First-principles data

- monoclinic TiHfCN in Pm, (2,2) superlattice: PBE average bond length from N to its 6 closest atoms 2.240 Å, average bond length from C to its 6 closest atoms 2.225 Å
- monoclinic Nb₂TaN₃ in Cm: PBE average bond length from N to its 6 closest atoms 2.236 Å